Simulation summary

Formula	Space group	System	Functional	Result
Ge5Si4C	Imm2, no. 44	-	r²SCAN	longest Ge–X distance (X = first-shell neighbor) 2.399 angstrom
ordered BaSi0.25Ge0.75	Cm, no. 8	[010] axis strained uniaxially by +1.6%	r²SCAN	longest Ge–X distance (X = first-shell neighbor) 2.691 angstrom; strain averaged over the two transverse directions -0.278 %
ordered Sn0.5Si1.5GeC	Cm, no. 8	P = 3 GPa	r²SCAN	longest Ge–X distance (X = first-shell neighbor) 2.732 angstrom; volumetric strain -2.813 %
Hf2TiNi4Ge4	Immm	-	r²SCAN	longest Ge–X distance (X = first-shell neighbor) 2.844 angstrom